Calculated properties

Formula, Symmetry, Method, Remark, Result
C4H3BF2LiNO4, Pnma, r2SCAN+rVV10, -, nearest neighbours (C–H) 1.09 Å; nearest neighbours (C–N) 1.15 Å; nearest neighbours (C–O) 1.22 Å; nearest neighbours (B–F) 1.37 Å; nearest neighbours (Li–O) 1.98 Å
NbO2, I41/a, r2SCAN meta-GGA, -, elastic constant (C11) 307 GPa; elastic constant (C12) 192 GPa; elastic constant (C13) 169 GPa; elastic constant (C33) 399 GPa; elastic constant (C44) 95.4 GPa; elastic constant (C66) 105 GPa
Ti2VGe6, C222, r2SCAN meta-GGA, -, elastic constant (C11) 267 GPa; elastic constant (C12) 49.8 GPa; elastic constant (C13) 56.4 GPa; elastic constant (C22) 267 GPa; elastic constant (C23) 54.5 GPa; elastic constant (C33) 343 GPa
Nb2NiTe5, Cmcm, r2SCAN+rVV10, -, computed band gap with spin-orbit coupling 0.00 eV
LaPd2SiP, I4mm, HSE06 hybrid DFT, -, computed band gap 0.00 eV
CoHf2N2, I4/mmm, r2SCAN meta-GGA, -, elastic constant (C11) 508 GPa; elastic constant (C12) 161 GPa; elastic constant (C13) 131 GPa; elastic constant (C33) 458 GPa; elastic constant (C44) 139 GPa; elastic constant (C66) 235 GPa
LaMg6Sn2, P4/mmm, r2SCAN meta-GGA, "metallic, and in good metals electrons carry most of the heat", bulk over shear modulus 1.93; longitudinal sound speed 4.56 km/s; transverse sound speed 2.52 km/s; mean sound speed 2.81 km/s; Debye temperature 287 K; minimum lattice thermal conductivity 0.63 W/(m K)
Cs2SiSe4, C2/m, r2SCAN+rVV10, -, mean Bader basin volume (Cs) 39.2 Å³; mean Bader basin volume (Si) 8.4 Å³; mean Bader basin volume (Se) 38.6 Å³
Rb3AsCl7, P4/mbm, r2SCAN+rVV10, -, "band centre from the valence band top (filled shells, Cl 3p) -2.19 eV"
Ag4Au8Ga, Pmm2, r2SCAN meta-GGA, -, absorption of a small sphere in water (400 to 700 nm) 34 μm²/μm³; absorption of a small sphere in water (700 to 1350 nm) 1.7 μm²/μm³
ScCl, R-3m, r2SCAN+rVV10, -, absorption of a small sphere in water (400 to 700 nm) 22 μm²/μm³; absorption of a small sphere in water (700 to 1350 nm) 5.9 μm²/μm³
ScTiRh, P4/nmm, r2SCAN meta-GGA, -, mean spins with what they induce (Sc) 0.65 μB
YAsS, I4/mmm, r2SCAN meta-GGA, -, colour CIELAB (L*) 71; colour CIELAB (a*) 13; colour CIELAB (b*) 22; colour CIELAB (C*) 26
BaNi6As2, P4/mmm, r2SCAN meta-GGA, -, interband ε2 (3 eV) 7.9; interband ε2 (5 eV) 6.1
CaMnBi2, P4/nmm, r2SCAN+rVV10, -, interband ε2 (3 eV) 12; interband ε2 (5 eV) 7.9
SrRhPdBi2, P21/m, r2SCAN+rVV10, -, states at Fermi level with spin-orbit coupling 0.57 per eV per atom